DFT results

compound  system  theory  remark  result
a-TiO2 (4.1 OH/nm²)  H2 adsorbed on a full inhibitor layer of (dimethylamino)trimethylsilane (bound by SiMe3(NMe2) + H* → SiC3H9* + C2H7N; 3.4 per nm²), 1.46 nm² surface unit cell, gas-phase pressure of 10 Pa  transition-state theory on rev-vdW-DF2//r2SCAN+rVV10  r2SCAN+rVV10 missed its lab check on layers' densities and losses; one patch of a glass that a learned potential made  base-10 logarithm of the equilibrium fractional coverage of the intact adsorbate at 250 °C, without reactions -8.3
bcc Mo(110)/TiN(111)/bcc Mo(110) junction with 7 atomic layers of N-terminated rock-salt TiN  bottom-up, matched 10:9:10 in-plane cells, ≤ 0.9% lattice strain, aligned close-packed directions  PBEsol  the same calculation in r2SCAN missed its lab check; an idealized interface  W_ad between the TiN and the upper Mo 5.61 J m⁻²